DFT results

Calculations on polar orthorhombic (Pca21) Hf0.5Zr0.5O2 with uncompensated vacancies on 1.56% of the O sites ((111) film at +2% biaxial strain, one quasi-random Hf16Zr16O63 cell) with r²SCAN+rVV10 yield a mean Born effective charge of Hf of 5.29 e, a mean Born effective charge of Zr of 5.21 e and a mean Born effective charge of O of -2.66 e.
Calculations on the reaction Hf(NMe2)4 → HfC8H24N4(H)* (in which the surface's O-H bond parts, with what it took from the surface in brackets; Hf(NMe2)4 = tetrakis(dimethylamido)hafnium) at a full inhibitor layer of pivalic acid (bound by tBuCOOH + OH* → C5H9O2* + H2O; 3.3 per nm²) on a-HfO2 with an OH site density of 6.7 sites/nm² (supercell area of 1.19 nm²) with r²SCAN+rVV10 (remark: an unconfirmed saddle; one patch of a glass that a learned potential made) yield a Bader charge of the reacting O atom at the transition state of -1.31 e, a Bader charge of the reacting H atom at the transition state of 0.56 e and a Bader charge of the reacting N atom at the transition state of -1.21 e.
Calculations on H interstitial in 3:1:1 (In:Ga:Zn) amorphous In-Ga-Zn oxide (charge -1, hydroxyl O bonded to Zn at 2.12 Å and In at 2.20 and 2.27 Å, next O at 1.91 Å from H) with r²SCAN (remark: a learned potential made the glass; this method's wavenumbers just missed their lab check) yield a harmonic O-H stretch wavenumber of 3338 cm-1, a O-H bond length of 0.985 Å and a Bader charge of H of 0.60 e.
With r²SCAN-D4//ωB97X-D3(BJ), we obtain for the gas-phase dissociative electron attachment e⁻ + Mo(O)MeCl → Mo(O)Me + Cl⁻ (remark: not checked against measurements) a thermochemical threshold energy at 0 K of 1.12 eV.
With PBEsol on HSE06 geometries, we obtain for a Mn-for-Si substitution in 4H-SiC (4H polytype, charge -2, spin 5/2, on the hexagonal site of Si, about C3v symmetry, nucleus: C with 4 Si at 1.86 to 1.90 Å, 4.78 Å from the atom with the most spin, mean of 9 alike) an isotropic ¹³C hyperfine coupling a of 2.85 MHz, an axial ¹³C hyperfine coupling b (A∥ = a + 2b) of 0.39 MHz and a net spin on the atom (in its Voronoi cell) of 0.013 electrons.
Calculations on an O atom (bonded to 1 Ga and 2 Zn; 3.71 Å from the defect) at an O vacancy holding two H (charge +2; as one H on metal and a hydroxyl; the missing O was bonded to 4 Zn; nearest metals Zn at 2.1 Å, Zn at 2.2 Å, Zn at 2.3 Å, Zn at 2.8 Å and Zn at 3.7 Å) in Ga-Zn-O in the amorphous phase (Ga:Zn at. ratio 1:5) with r²SCAN (remark: such values missed their lab check; a learned potential made the glass) yield a quadrupole coupling C_Q of ¹⁷O of 6.09 MHz and a field-gradient asymmetry η of 0.63.
With r²SCAN+rVV10 with HSE06 band edges, we obtain for a Si-for-S substitution in 2H-MoS2 (P63/mmc, hexagonal) (remark: a further charge may be stable) a lowest stable charge of -2 e.
Calculations on the reaction [C4H9S]* + MoO2Cl2 → Cl* + [C4H9S]MoO2Cl at a full inhibitor layer of butanethiol (bound by BuSH + OH* → C4H9S* + H2O; 4.1 per nm²) on amorphous MoO3 with 4.1 OH per nm² (a model of molybdenum's native oxide) (1.46 nm² cell, gas at 10 Pa) with transition-state theory on rev-vdW-DF2//r²SCAN+rVV10 (remark: not checked against measurements; no saddle was found; one patch of a glass that a learned potential made; the products lie above the transition state; with estimated vibrations) yield a log10 of the net rate per site in s⁻¹, ignoring competing reactions (250 °C) of -8.4, a log10 of the net rate per site in s⁻¹, ignoring competing reactions (400 °C) of -5.2 and a log10 of the net rate per site in s⁻¹, ignoring competing reactions (550 °C) of -3.3.
With HSE06-D3(BJ)//r²SCAN+rVV10, we obtain for the etch step (*O)3Si(CH3) + HF(g) + NH3(g) → (*O)3SiF + CH4(g) + NH3(g) (HF replacing CH3, with NH3 as the proton's relay) on a-SiO2 (4.1 Si-CH3/nm²) (scission of the 1.84 Å bond at the Si with starting bonds Si-O 1.61, 1.64, 1.66 Å and Si-C 1.84 Å, in-plane cell area 1.45 nm²) (remark: may include the release of crowding strain; one patch of a glass that a learned potential made; one site of one small amorphous model) a computed gap of the thin slab with its surface states (after the step, with any gaseous product gone) of 6.85 eV, a highest occupied level of the slab (after the step, with any gaseous product gone, relative to vacuum) of -8.07 eV and a lowest unoccupied level of the slab (after the step, with any gaseous product gone, relative to vacuum) of -1.22 eV.
With r²SCAN+rVV10, we obtain for a C atom (bonded to 3 H and C; one of 2 alike) of gaseous bis(ethylcyclopentadienyl)magnesium (Mg(EtCp)2) (free molecule) a bond length C-H of 1.09 Å and a bond length C-C of 1.53 Å.
With PBE0-D3(BJ)//ωB97X-D3(BJ), we obtain for the gas-phase dissociation SiH(OMe) → SiH + OCH3 (remark: not checked against measurements) a bond dissociation energy at 0 K of 4.41 eV.
With transition-state theory on r²SCAN+rVV10, we obtain for trimethylaluminium adsorbed on a full inhibitor layer of aniline (bound by aniline → C6H6N* + ½ H2; 1.9 per nm²) on Ru (0001), bare (supercell area of 1.57 nm²) (remark: not checked against measurements; with estimated vibrations) a Arrhenius activation energy of molecular desorption (250 °C) of 1.59 eV, a log10 of the prefactor of molecular desorption in s⁻¹ (250 °C) of 18.5, a log10 of the rate constant of molecular desorption in s⁻¹ (150 °C) of -0.4, a log10 of the rate constant of molecular desorption in s⁻¹ (250 °C) of 3.2 and a log10 of the rate constant of molecular desorption in s⁻¹ (350 °C) of 5.6.